Computed values

Ba4ClSbTe2 in I4/mmm, (100) facet, 3.4 Å film | HSE06 | calculated band-gap energy: 1.37 eV
Br2CsI in R-3m, (10-10) facet, 11.1 Å film | HSE12 | calculated band-gap energy: 3.34 eV
Cu3Ni2Pt in P-6m2 | HSE06 | calculated band-gap energy: 0.00 eV
HgSe2TeZn2 in P3m1, (11-20) facet, 6.3 Å film | HSE06 | calculated band-gap energy: 2.13 eV
NbNi8, (100) slab, about 11 Å thick ({110} on the underlying cubic axes), with Cu for the outermost Ni | HSE06 | calculated band-gap energy: 0.00 eV
HfCo6Ga5 in Cmmm, (010) surface, 6.1 Å film | HSE06 | calculated band-gap energy: 0.00 eV
Cs3PS2Se in Cm | PBEsol | calculated band-gap energy: 2.14 eV
LiLuTe2 in R-3m, (11-20) facet, 10.5 Å film | HISS+SOC | calculated band-gap energy: 1.85 eV
Au3CuIn2Sn3 in P3m1, (11-20) facet, 4.6 Å film | HSE06 | calculated band-gap energy: 0.00 eV
BiO8SbY2 in Cmmm, (010) facet, 3.6 Å film | r²SCAN | calculated band-gap energy: 1.04 eV
Ca2MgIn6, (10-10) film, about 11 Å thick (on the ordered crystal's own axes) | PBEsol | calculated band-gap energy: 0.00 eV
CdEuSn in P6_3mc | LDA+U+SOC | calculated band-gap energy: 0.00 eV
Cs2CaCdI6 in P-3m1 | PBEsol | calculated band-gap energy: 2.24 eV
InSn3 in I4/mmm | HSE06 | calculated band-gap energy: 0.00 eV
GaNbZn in P4/nmm, (100) facet, 5.5 Å film | r2SCAN+SOC | calculated band-gap energy: 0.00 eV
C2Hf4InZn in P-6m2 | HSE03 | calculated band-gap energy: 0.00 eV